First-principles data

* YCd4O10B3 (Cm): r2SCAN effective mass of electrons 0.41 m_0
* Y4PTe2Se (P2/m): r2SCAN+rVV10 distance between the nearest yttrium and phosphorus atoms 2.74 angstrom, distance between the nearest yttrium and selenium atoms 2.87 angstrom, distance between the nearest yttrium and tellurium atoms 3.07 angstrom
* Pt5CoFe6 (Immm): r2SCAN V_zz at the Co nucleus 1.39 ×10²¹ V/m², (V_xx − V_yy)/V_zz at the Co site 0.45, size of the Co NMR quadrupolar coupling C_Q 14.1 MHz, Co NQR frequency ν_NQR (highest line) 2.95 MHz
* Tl6SeI4 (thallium selenoiodide) (P4/mnc): r2SCAN+rVV10 shifted to the HSE06 gap refractive index for 589 nm light polarised normal to the c axis 2.96, refractive index n_c at 589 nm 3.26
* PuAuBi2O8 (P-1): r2SCAN magnetic moment per atom 0.1 Bohr magnetons per atom
* C8H8Br2F2 (P21/c): HSE06 calculated bandgap 6.2 eV
* Cd3CaCs4Br12 (Im-3m): r2SCAN+rVV10 distance between the nearest cadmium and bromine atoms 2.72 angstrom, distance between the nearest calcium and bromine atoms 2.82 angstrom, distance between the nearest cesium and bromine atoms 3.91 angstrom
* C11H9Cl2NO5 (P-1): r2SCAN+rVV10 distance between the nearest hydrogen and oxygen atoms 0.98 angstrom, distance between the nearest hydrogen and nitrogen atoms 1.05 angstrom, distance between the nearest carbon and hydrogen atoms 1.08 angstrom, distance between the nearest carbon and oxygen atoms 1.23 angstrom, nearest-neighbour C–C distance 1.37 angstrom, distance between the nearest carbon and chlorine atoms 1.73 angstrom
* C12H8Cl4N2 (C2/c): HSE06 calculated smallest direct gap 3.79 eV, calculated energy gap including spin-orbit interaction 3.70 eV
* Pd2Sr3O6 (C2/c): r2SCAN elastic constant C11 169 GPa, elastic constant C12 81.2 GPa, elastic constant C13 82.4 GPa, elastic constant C22 158 GPa, elastic constant C23 60.6 GPa, elastic constant C33 198 GPa
* PtCdLa2O6 (P21/c): r2SCAN effective mass of electrons along the crystallographic b axis 1.1 m_0, m_e* at 10° from the ab-plane normal 1.4 m_0, electron m* at 10° relative to the a axis 1.7 m_0
* C24H35I2NO5 (P1): r2SCAN+rVV10 hull distance 167 meV per atom, cohesive energy 4.53 eV/atom, ρ 1.69 g/cm3, spin-orbit-corrected formation energy per atom -0.220 eV/atom